- tetragonal KAgHgI4 (space group I-4, no. 82): r²SCAN+rVV10 ρ 4.42 g/cm3, energy relative to competing phases 84 meV/atom, E_coh 2.14 eV per atom
- Ba3Pb2Pa2O12 (space group P4/mmm): r2SCAN meta-GGA calculated band-gap energy 0.1 eV
- hexagonal AuTl (space group P6/mmm, no. 191): r2SCAN meta-GGA ρ 12.69 g/cm3, E_coh 2.70 eV per atom, DOS at the Fermi level 0.295 per eV per atom
- cubic Tm6In2B (space group Fm-3m, no. 225): r2SCAN meta-GGA (remark: 4f moments left out) total magnetic moment per atom 0.0 μB/atom
- cubic Fe3MoN3 (space group Pm-3m, no. 221): a learned potential, which relaxed it where DFT didn't MLFF-relaxed volume 10.02 Å³/atom, formation energy (MLIP relaxation, no DFT) 0.050 eV per atom, E_hull (ML potential only, no DFT relaxation) 243 meV/atom
- Sm(OH)S·H2O (space group Pm): vdW-DF-cx heat of formation -1.6 eV per atom
- Ca3Ni5Ga (space group P-1): r2SCAN meta-GGA total magnetic moment per atom 0.0 μB/atom
- Sr3La2Al2O7(O2)2 (space group I4/mmm): HSE06 hybrid DFT calculated band-gap energy 4.3 eV